First-principles data

We ran LAK on r2SCAN geometries on an O atom (bonded to 2 In, 1 Ga and 1 Zn; 2.89 Å from the defect) at an O vacancy holding one H (charge -1; as H on metal; the missing O was bonded to 2 Ga and 1 Zn; nearest metals Ga at 1.6 Å, Zn at 1.6 Å, Ga at 1.9 Å, Zn at 3.6 Å and Ga at 3.8 Å) in amorphous InGaZnO4 (remark: such values missed their lab check; a learned potential made the glass; metals trap two of the electrons, and in HSE06 such forms are almost never as stable as charge +1; includes a lasting rearrangement of the glass) and found that its ¹⁷O quadrupolar coupling constant C_Q is 2.87 MHz.